DFT results

Crystal	Space group	Case	Functional	Remark	Result
hexagonal SrMgZn(11-20) surface	P-6m2, #187	4.8 Å thin film	GGA-PBEsol	doubtful	D(E) averaged from about 0.2 eV below to about 0.2 eV above E_F 0.866 states/eV per atom
Y6NiIn2	P-62m	Zr substituting for Y (14-fold site), 1 in 18	r²SCAN	-	a-axis lattice constant 8.724 Å; lattice parameter c 3.741 Å; average distance from the impurity site to the 2 nearest atoms 2.550 Å; volumetric strain based on volume per atom -1.193 %
tetragonal TiCo₂Al₂	I4/mmm, #139	-	WC	-	maximum atom-resolved spin moment 1.285 Bohr magnetons
Ba2PtNi	R3m	(11-20) surface, 4.3 Å film	GGA-PBEsol	-	net spin moment 0.0 μB/atom
monoclinic BaPt₃As	C2/c, #15	Au substituting for Pt (9-fold site), 1 out of 18	r²SCAN+SOC	-	D(E) averaged from about 0.4 eV below to about 0.4 eV above E_F 0.462 states/eV per atom
BeZnS2	Pna21	-	r²SCAN+D3(BJ)	-	computed minimum direct band gap 4.043 eV
tetragonal MgScNi(110) surface	P4/mmm, #123	4.5 Å thin film	HSEsol	doubtful: it includes the strain energy of another functional's geometry	γ_surf 1.3 J/m2
hexagonal ordered InTe₀.₅Se₀.₅	P6₃mc, #186	-	MACE-MPA-0+D3(BJ) (machine-learned potential)	without LO-TO splitting	highest phonon wavenumber at q = 0 (without LO–TO splitting) 205 cm⁻¹